formula & space group & theory & formation energy per atom [eV atom⁻¹] \\
\hline
Cu3Pt2Ba & P6/mmm, no. 191 & DFT-r2SCAN & -0.3 \\
NbNaCsF6 & P-31c, no. 163 & DFT-r2SCAN & -3.2 \\
C10H14INO3 & P-1, no. 2 & r²SCAN+rVV10 & -0.3 \\
InPbKBr6 & P-31c, no. 163 & r²SCAN+rVV10 & -1.2 \\
Ir15Co4Fe & P4/mmm, no. 123 & DFT-r2SCAN & 0.0 \\
Hf2CrNa2S6 & C2/m, no. 12 & DFT-r2SCAN & -1.6 \\
C16H16N2O2 & P-1, no. 2 & r²SCAN+rVV10 & -0.2 \\
Zn4AgLa2Si3 & P-4m2, no. 115 & DFT-r2SCAN & -0.5 \\
Zr8C5 & R-3m, no. 166 & DFT-r2SCAN & -0.8 \\
CaLiSbCl6 & P-31c, no. 163 & r²SCAN+rVV10 & -1.8 \\
Zn2Ti4O & Fd-3m, no. 227 & DFT-r2SCAN & -1.0 \\
Sn2La5 & C2/c, no. 15 & DFT-r2SCAN & -0.6 \\
In4Pd4Y3 & Immm, no. 71 & DFT-r2SCAN & -0.8 \\
GaIn2Y6 & P-62m, no. 189 & DFT-r2SCAN & -0.5 \\
Cu3RhO6 & R3 & DFT-r2SCAN & -0.7 \\
Ca2Pd5Al2Sn & P4/mbm & DFT-r2SCAN & -0.8 \\
Ni2Zn & Pnma & DFT-r2SCAN & -0.1 \\
InY3P & Pnma, no. 62 & r²SCAN+rVV10 & -1.0 \\
MoTlF6 & C2/m, no. 12 & r²SCAN+U & -2.5 \\
Bi4AuPd5 & I4, no. 79 & DFT-r2SCAN & -0.2 \\
Ir3W & Pmmn, no. 59 & DFT-r2SCAN & -0.3 \\
Zn7Ag2La3 & R-3m, no. 166 & DFT-r2SCAN & -0.3 \\
GaFrH4 & P42/nmc, no. 137 & DFT-r2SCAN & -0.2 \\
RhEuTeO6 & P-31c, no. 163 & DFT-r2SCAN & -1.7 \\
CsBiZn2Br8 & R-3 & r²SCAN+rVV10 & -1.1 \\
MnPS & Pmn21, no. 31 & DFT-r2SCAN & -0.5 \\
RuV & P2/m, no. 10 & DFT-r2SCAN & -0.3 \\
YbIrGe3 & I4mm & DFT-r2SCAN & -0.6 \\
AgNi3La6 & P21/m, no. 11 & DFT-r2SCAN & -0.2 \\
Hg3Sr & P63/mmc, no. 194 & DFT-r2SCAN & -0.5 \\
Sc9In2Al & P4/mmm & DFT-r2SCAN & -0.3 \\
VZr3F15 & R-3c, no. 167 & r²SCAN+U & -3.9 \\